LDA on r²SCAN+rVV10 geometries gives a freestanding (011)-oriented Hf0.5Zr0.5O2 thin film 4 cation layers thick, cut from the ferroelectric orthorhombic Pca2_1 phase (P along c, Hf and Zr ordered on alternate planes, F⁻ adsorption on the positive side and F-for-O substitution on the negative side, 1 of each per 37 Å²) (remark: not checked against measurements; the bare film is only metastable) a ΔE per added surface charge pair vs. the bare slab (HF consumed, H2O released, ΔE < 0 is favorable) of -4.370 eV.

r²SCAN on r²SCAN+rVV10 geometries predicts that an unsupported 6-cation-layer HfO2 (100) slab cleaved from the cubic Fm-3m phase (adsorbate density 1 H2O/25 Å² on each face) (remark: the same calculation in r2SCAN+rVV10 missed its lab check; the film left that phase as it relaxed, and what it became depends on the search; the bare film was held to its symmetry) has an average adsorption energy E_ads per H2O molecule, referenced to the clean slab (negative if favourable) of -4.520 eV.